DFT results

Cu2CdSiTe2Se2 [C2] by r2SCAN with spin-orbit coupling -> overall share of the valence edge's spins on one axis in r2SCAN 98 %, spin splitting at the conduction edge in r2SCAN 0.000 meV, linear coefficient of the conduction edge's spin splitting in r2SCAN 0.30 eV Å, share of Rashba's pattern in the conduction edge's spins in r2SCAN 84 %, share of the conduction edge's spins on one axis in r2SCAN 70 %, overall share of the conduction edge's spins on one axis in r2SCAN 70 %
tetragonal CuAlTe<sub>2</sub> [I-42d] by r2SCAN with spin-orbit coupling -> overall share of the valence edge's spins on one axis in r2SCAN 50 %, spin splitting at the conduction edge in r2SCAN 0.000 meV, linear coefficient of the conduction edge's spin splitting in r2SCAN 0.03 eV Å, share of Rashba's pattern in the conduction edge's spins in r2SCAN 0.00 %, valley splitting of the valence edge in r2SCAN 0.000 meV
monoclinic InGa<sub>2</sub>As<sub>3</sub> [Cc] by r2SCAN with spin-orbit coupling -> overall share of the valence edge's spins on one axis in r2SCAN 90 %, spin splitting at the conduction edge in r2SCAN 0.000 meV, linear coefficient of the conduction edge's spin splitting in r2SCAN 0.04 eV Å, share of Rashba's pattern in the conduction edge's spins in r2SCAN 0.00 %, valley splitting of the valence edge in r2SCAN 0.000 meV
monoclinic ZnBe<sub>2</sub>Se<sub>3</sub> [Cc] by r2SCAN with spin-orbit coupling -> overall share of the valence edge's spins on one axis in r2SCAN 51 %, spin splitting at the conduction edge in r2SCAN 0.000 meV, linear coefficient of the conduction edge's spin splitting in r2SCAN 0.02 eV Å, share of Rashba's pattern in the conduction edge's spins in r2SCAN 0.00 %, valley splitting of the valence edge in r2SCAN 0.000 meV